First-principles data

Si5C3Ge2 [R3m], B substituting for C (site 3 of 3), 16.7% B by GFN1-xTB (tight binding) => density of electronic states g(E) within roughly 0.4 eV on either side of the Fermi level 0.144 states/eV per atom